Compound	Case	Functional	Remark	Result
substitutional potassium on an ruthenium site in a-Ru37Ta37N26	averaged over sites	r2SCAN	not checked against measurements; a learned potential made the glass; some hops differ from the host atom's; only 1 site gave a value; sites were chosen for an easy hop of the host's atom	binding energy to a neighbouring Ru vacancy (positive if they attract) 0.81 eV
substitutional beryllium on an ruthenium site in a-Ru50Ti50	averaged over sites	RPBE on r2SCAN geometries	not checked against measurements; a learned potential made the glass; sites were chosen for an easy hop of the host's atom	binding energy to a neighbouring Ru vacancy (positive if they attract) -0.37 eV; barrier to hop into a neighbouring Ru vacancy 0.46 eV